## ZnVO3 in Pnma, (001) surface, 5.0 Å film
HSEsol results
remark: doubtful: this k-mesh is coarse for a metal
conduction band minimum below the vacuum level: 4.0 eV

## In4GaP3As2 in Imm2, (100) surface, 8.3 Å film
HSEsol results
conduction band minimum below the vacuum level: 3.8 eV

## PdBa<sub>2</sub>PH(010) in P2<sub>1</sub>/m, slab thickness = 8.8 Å
AM05 results
conduction band minimum below the vacuum level: 1.1 eV

## LuOBr, sheet
HSE12s results
conduction band minimum below the vacuum level: 2.9 eV

## GaBNP in C2/m, isolated sheet, 3-layer
r²SCAN+D3(BJ)-ATM results
conduction band minimum below the vacuum level: 3.9 eV

## In<sub>2</sub>Ca<sub>2</sub>S<sub>5</sub> in P-3m1, isolated sheet, layer number N = 1
rSCAN results
conduction band minimum below the vacuum level: 4.6 eV

## GeSbTe in Pnna, sheet, 1 layer
HSE06+D3(BJ) results
conduction band minimum below the vacuum level: 3.6 eV

## silver antimony sulfide(100) in Pnma, slab thickness = 15.4 Å
optPBE-vdW results
conduction band minimum below the vacuum level: 4.8 eV

## NbNaK<sub>2</sub>O<sub>4</sub>(100) in I-4, slab thickness = 8.6 Å
DFT-r2SCAN results
conduction band minimum below the vacuum level: 1.0 eV

## CsPbBiCl6 in P312, (11-20) surface, 11.0 Å film
DFT-r2SCAN results
conduction band minimum below the vacuum level: 3.6 eV

## Sc<sub>2</sub>SbBi(010) in Pbcm, slab thickness = 3.6 Å
DFT-r2SCAN results
conduction band minimum below the vacuum level: 4.7 eV

## GaAl<sub>2</sub>B<sub>3</sub>N<sub>6</sub>(10-10) in P31m, slab thickness = 12.8 Å
DFT-r2SCAN results
conduction band minimum below the vacuum level: 2.2 eV

## zirconium tetrafluoride, neutral zirconium monovacancy in a sheet, 40-atom host supercell
HSEsol results
conduction band minimum below the vacuum level: 9.9 eV

## cerium niobate(001) in I4<sub>1</sub>/a, slab thickness = 11.2 Å
TASK results
conduction band minimum below the vacuum level: 2.7 eV

## Sn2SSe3 in Pmn21, sheet, 1 layer
DFT (LDA) results
remark: doubtful
conduction band minimum below the vacuum level: 5.3 eV

## MgZn2O3 in Cc, (010) surface, 14.5 Å film
BEEF-vdW results
conduction band minimum below the vacuum level: 4.0 eV

## Ga<sub>2</sub>Sc<sub>3</sub>N<sub>5</sub>, (001)-oriented film, ~8 Å thick ({110} of the parent cubic lattice)
DFT-r2SCAN results
conduction band minimum below the vacuum level: 2.8 eV

## YAgS2 in C2, (100) surface, 10.0 Å film
DFT (LDA) results
conduction band minimum below the vacuum level: 4.3 eV

## HoTlS2 in R-3m, (11-20) surface, 4.0 Å film
DFT-PBEsol results
remark: not the ground state
conduction band minimum below the vacuum level: 4.8 eV

## SnSr<sub>5</sub>Se<sub>6</sub>(010) in C2/m, slab thickness = 6.5 Å
DFT-PBEsol results
conduction band minimum below the vacuum level: 2.4 eV

## InNa<sub>4</sub>Br<sub>5</sub>(100) in I4/m, slab thickness = 19.2 Å
DFT-PBEsol results
conduction band minimum below the vacuum level: 1.9 eV

## HgBeS<sub>2</sub>(100) in Pna2<sub>1</sub>, slab thickness = 12.8 Å
HSE12s results
conduction band minimum below the vacuum level: 3.9 eV

## BiSc<sub>2</sub>SbTe<sub>6</sub> in Pm, isolated sheet, layer number N = 1
DFT (LDA) results
remark: doubtful
conduction band minimum below the vacuum level: 4.8 eV

## In2AlSb3 in Imm2, (010) surface, 20.3 Å film
DFT-HSE06 results
conduction band minimum below the vacuum level: 3.7 eV

## SnCu<sub>2</sub>Tl<sub>2</sub>Se<sub>4</sub>(110) in Fmm2, slab thickness = 8.0 Å
DFT-r2SCAN results
conduction band minimum below the vacuum level: 4.4 eV

## yttrium iodide, lanthanum dopant on an yttrium site in a sheet, sublattice concentration 1/8
DFT-PBEsol results
conduction band minimum below the vacuum level: 3.6 eV

## Pb<sub>2</sub>SSe(010) in Fmmm, slab thickness = 15.0 Å
DFT-r2SCAN results
conduction band minimum below the vacuum level: 3.5 eV

## Bi<sub>2</sub>S<sub>2</sub>Se in R-3m, isolated sheet, 2-layer
r²SCAN+D3(BJ) results
conduction band minimum below the vacuum level: 5.2 eV

## InNiO3 in Pnma, (001) surface, 10.2 Å film
DFT-HSE06 results
remark: doubtful
conduction band minimum below the vacuum level: 6.1 eV

## beta-CrRbCl<sub>3</sub>(100) in C2/m, slab thickness = 18.0 Å
SOGGA results
remark: not the ground state
conduction band minimum below the vacuum level: 3.1 eV

## Ga<sub>2</sub>AsBi(110) in I-42d, slab thickness = 10.6 Å
DFT-HSE06 results
conduction band minimum below the vacuum level: 3.8 eV

## BeZnTe2 in Pna21, (010) surface, 4.1 Å film
rSCAN results
conduction band minimum below the vacuum level: 3.0 eV